Simulation summary

crystal	space group	system	functional	remark	result
Cd3Tl	R-3m	-	PBE	doubtful	average Fermi velocity 10.13 10⁵ m/s
AgAlOSe	Pmm2, #25	at 1.5 GPa	r2SCAN+D3(BJ)	-	average Fermi velocity 5.386 10⁵ m/s
4H-Au	P6_3/mmc, #194	+1.5% uniaxial strain along [0001], other dimensions held	TPSS	-	average Fermi velocity 13.15 10⁵ m/s
Si	P6_3/mmc, #194	-	PBEsol	doubtful	average Fermi velocity 14.41 10⁵ m/s
CsCeO2	P4/mmm, #123	+2% uniaxial strain along [001]	PBE	-	average Fermi velocity 0.963 10⁵ m/s; largest on-site spin moment 0.447 μ_B; E_strained − E_unstrained 0.567 meV per atom; σ_uniaxial (tensile > 0) 0.539 GPa
NiCu	P-6m2, #187	-	PBE	-	average Fermi velocity 3.310 10⁵ m/s
NiGaZn2	P4/mmm	-	PBEsol	doubtful	average Fermi velocity 6.804 10⁵ m/s
EuSiSb2	P3m1, #156	-	PBEsol	-	average Fermi velocity 2.707 10⁵ m/s; largest on-site spin moment 6.728 μ_B
hcp Ir	-	-1% biaxial strain in the (0001) plane	PBEsol	doubtful	average Fermi velocity 5.629 10⁵ m/s
hcp Zn	P6_3/mmc, #194	+2% uniaxial strain along [0001]	PBEsol	doubtful	average Fermi velocity 14.90 10⁵ m/s; E_strained − E_unstrained 1.631 meV per atom
ZrN	P6_3/mmc, #194	-	PW91	doubtful	average Fermi velocity 4.555 10⁵ m/s
Nb2PtCu	P4/mmm, #123	-	PBE	doubtful	average Fermi velocity 3.087 10⁵ m/s
In	Pm-3m, #221	-	PBEsol	doubtful	average Fermi velocity 13.88 10⁵ m/s
hcp Mg	P63/mmc	started as hcp	PBE	doubtful	average Fermi velocity 9.441 10⁵ m/s
NiAg3	P4/mmm, #123	-1.5% uniaxial strain along [110]	WC	-	average Fermi velocity 5.393 10⁵ m/s
AgCuSn	P3m1, #156	-	PBE	doubtful	average Fermi velocity 9.669 10⁵ m/s
Mn2SSe	P-6m2, #187	at 10 GPa	PBEsol	-	average Fermi velocity 2.418 10⁵ m/s; largest on-site spin moment 2.354 μ_B
MgRuP2	R3m, #160	-	vdW-DF	-	average Fermi velocity 3.079 10⁵ m/s
AuZn3	Pm-3m, #221	on the lattice of AuCu3	PBEsol	-	average Fermi velocity 13.86 10⁵ m/s
Ti	P6/mmm, #191	-	PBEsol	-	average Fermi velocity 2.353 10⁵ m/s
TaSi	P6_3/mmc, #194	at 4.5 GPa	PBEsol	doubtful	average Fermi velocity 3.947 10⁵ m/s
FeCoCuPb	F-43m	-	WC	-	average Fermi velocity 4.270 10⁵ m/s; largest on-site spin moment 2.767 μ_B
BiInAsSb	R3m	-	WC	doubtful	average Fermi velocity 9.560 10⁵ m/s
NiCu2	I4/mmm	-	PBEsol	-	average Fermi velocity 4.686 10⁵ m/s; Drude plasma energy ħω_p averaged over directions 6.317 eV; basal-plane Drude plasma energy ħω_p 6.455 eV; unscreened plasma frequency along c 6.030 eV; product of resistivity and electron mean free path, averaged over directions 6.759 10⁻¹⁶ Ω m²; ρλ figure of merit for basal-plane transport 6.135 10⁻¹⁶ Ω m²